Calculated properties

formula	space group	functional	magnetic moment per atom [μB/atom]
NaTlO	P3m1, no. 156	r2SCAN	0.00
Li2ZnSnTe4	I-4	r2SCAN	0.00
AcZnAsO	P4/nmm, no. 129	r2SCAN	0.00
Th2GeN2Te2	R-3m, no. 166	r2SCAN+rVV10	0.00
LiPbSb	P4/nmm	r2SCAN	0.00
PdAsSe	P213, no. 198	r2SCAN+rVV10	0.00
Hg3BO3	R-3, no. 148	r2SCAN	0.00
Ti2ReGa	Fm-3m, no. 225	r2SCAN	0.00